When a Ta-on-Zr substitution complexed with a La-on-Zr substitution in monoclinic ZrO$_{2}$ [#14] (charge +1, spin 1/2, about C1 symmetry, nucleus: Zr with 7 O at 2.03 to 2.27 Å, 2.27 Å from the atom with the most spin) is calculated with r2SCAN on HSE06 geometries (remark: hardly checked against measurements for such a metal; a lower, rearranged state exists; the isotropic part is numerically unsure by about 3 MHz; the isotropic part lacks core polarization; in a test radical the isotropic part was over 25% off the all-electron value), the ⁹¹Zr isotropic hyperfine coupling constant is 4.93 MHz.